Computed values

1. H_i defect in amorphous In-Zn oxide, cation ratio In:Zn = 2:1, 168-atom sample no. 4: HSE06 + transition-state theory with r2SCAN prefactors (remark: a learned potential made the glass; the activation energy is too high, to judge by measurements) base-10 logarithm of the defect diffusivity in cm²/s at 100 °C in the +1 charge state -17.5, base-10 logarithm of the defect diffusivity in cm²/s at 200 °C in the +1 charge state -14.2, base-10 logarithm of the defect diffusivity in cm²/s at 300 °C in the +1 charge state -12.1, base-10 logarithm of the defect diffusivity in cm²/s at 400 °C in the +1 charge state -10.7
2. interstitial H in amorphous In-W-Zn oxide (In:W:Zn = 3:1:2), 155-atom sample no. 3: DD-PBE0 + transition-state theory with r2SCAN prefactors (remark: a learned potential made the glass; the activation energy is too high, to judge by measurements on In-Ga-Zn oxides) base-10 logarithm of the defect diffusivity in cm²/s at 100 °C in the +1 charge state -18.3, base-10 logarithm of the defect diffusivity in cm²/s at 200 °C in the +1 charge state -14.7, base-10 logarithm of the defect diffusivity in cm²/s at 300 °C in the +1 charge state -12.3, base-10 logarithm of the defect diffusivity in cm²/s at 400 °C in the +1 charge state -10.7
3. H_i defect in amorphous In-Si oxide, cation ratio In:Si = 5:1, 155-atom sample no. 4: HSE06 + transition-state theory with r2SCAN prefactors (remark: a learned potential made the glass; the activation energy is too high, to judge by measurements on In-Ga-Zn oxides) base-10 logarithm of the defect diffusivity in cm²/s at 100 °C in the +1 charge state -19.3, base-10 logarithm of the defect diffusivity in cm²/s at 200 °C in the +1 charge state -15.5, base-10 logarithm of the defect diffusivity in cm²/s at 300 °C in the +1 charge state -13.0, base-10 logarithm of the defect diffusivity in cm²/s at 400 °C in the +1 charge state -11.2
4. hydrogen interstitial (H_i) in amorphous Ga₂O₃, 180-atom sample no. 8: HISS + transition-state theory with r2SCAN prefactors (remark: a learned potential made the glass; the activation energy is too high, to judge by measurements) log10 of the defect diffusion coefficient in cm²/s at 100 °C, with the Fermi level at the CBM and trapping at charge -1 -25.0, log10 of the defect diffusion coefficient in cm²/s at 200 °C, with the Fermi level at the CBM and trapping at charge -1 -20.3, log10 of the defect diffusion coefficient in cm²/s at 300 °C, with the Fermi level at the CBM and trapping at charge -1 -17.2, log10 of the defect diffusion coefficient in cm²/s at 400 °C, with the Fermi level at the CBM and trapping at charge -1 -15.0
5. H_i defect in amorphous In-Hf oxide, cation ratio In:Hf = 5:1, 155-atom sample no. 3: HSE06 (relaxed in HSE06) + transition-state theory with r2SCAN prefactors (remark: a learned potential made the glass; the activation energy is too high, to judge by measurements on In-Ga-Zn oxides) base-10 logarithm of the defect diffusivity in cm²/s at 100 °C in the +1 charge state -16.8, base-10 logarithm of the defect diffusivity in cm²/s at 200 °C in the +1 charge state -13.6, base-10 logarithm of the defect diffusivity in cm²/s at 300 °C in the +1 charge state -11.4, base-10 logarithm of the defect diffusivity in cm²/s at 400 °C in the +1 charge state -9.9
6. H interstitial in low-density amorphous InGaZnO₄ (4.75 g/cm³), 168-atom sample no. 3: HISS + transition-state theory with r2SCAN prefactors (remark: a learned potential made the glass; the activation energy is too high, to judge by measurements) log10 of the defect diffusion coefficient in cm²/s at 100 °C, with the Fermi level at the CBM and trapping at charge -1 -24.8, log10 of the defect diffusion coefficient in cm²/s at 200 °C, with the Fermi level at the CBM and trapping at charge -1 -19.9, log10 of the defect diffusion coefficient in cm²/s at 300 °C, with the Fermi level at the CBM and trapping at charge -1 -16.7, log10 of the defect diffusion coefficient in cm²/s at 400 °C, with the Fermi level at the CBM and trapping at charge -1 -14.5
7. oxygen vacancy (V_O) in amorphous gallium zinc oxide with Ga:Zn = 2:1, 168-atom sample no. 6: HISS + transition-state theory with r2SCAN prefactors (remark: a learned potential made the glass; not checked against measurements) base-10 logarithm of the defect diffusivity in cm²/s at 100 °C in the +2 charge state -19.9, base-10 logarithm of the defect diffusivity in cm²/s at 200 °C in the +2 charge state -15.9